Computed values

[r²SCAN+rVV10] sodium zinc aluminum sulfide (NaZn₂AlS₄) [Pmn2₁], temperature: 300: highest principal lattice thermal conductivity (LTC) at 300 K from an r2SCAN phonon BTE calculation = 5.17 W m⁻¹ K⁻¹, κL (avg., isotopically pure, 300 K, r2SCAN-BTE) = 4.44 W m⁻¹ K⁻¹, four-phonon scattering rate of heat-carrying phonons normalized to their total rate at 300 K (Boltzmann equation, r2SCAN functional) = 12.3 %, cutoff MFP giving half of the total lattice thermal conductivity at 300 K by the BTE with the r2SCAN meta-GGA = 86.2 nm, BTE-calculated LTC along the a axis at 300 K using r2SCAN = 5.17 W m⁻¹ K⁻¹, BTE-calculated b-direction phonon thermal conductivity κph at 300 K in r2SCAN = 3.62 W m⁻¹ K⁻¹
[r2SCAN] ordered Sc₀.₂₅Ga₀.₇₅N [Cm]: highest principal lattice thermal conductivity (LTC) at 300 K from an r2SCAN phonon BTE calculation = 81.58 W m⁻¹ K⁻¹
[r2SCAN] Mg2ZnSe2S [Cmc21]: highest principal lattice thermal conductivity (LTC) at 300 K from an r2SCAN phonon BTE calculation = 11.17 W m⁻¹ K⁻¹
[r2SCAN] alpha-sodium aluminum dioxide: highest principal lattice thermal conductivity (LTC) at 300 K from an r2SCAN phonon BTE calculation = 27.84 W m⁻¹ K⁻¹
[r2SCAN] barium calcium germanide (BaCaGe) [Pnma]: highest principal lattice thermal conductivity (LTC) at 300 K from an r2SCAN phonon BTE calculation = 1.49 W m⁻¹ K⁻¹
[r2SCAN] ordered Ba₀.₂Sr₀.₈O [C2/m]: highest principal lattice thermal conductivity (LTC) at 300 K from an r2SCAN phonon BTE calculation = 5.01 W m⁻¹ K⁻¹
[r2SCAN] Ba2La2MgTi3O12 [P1]: highest principal lattice thermal conductivity (LTC) at 300 K from an r2SCAN phonon BTE calculation = 1.86 W m⁻¹ K⁻¹
[r2SCAN] Ga₂CS [I-42d]: highest principal lattice thermal conductivity (LTC) at 300 K from an r2SCAN phonon BTE calculation = 29.24 W m⁻¹ K⁻¹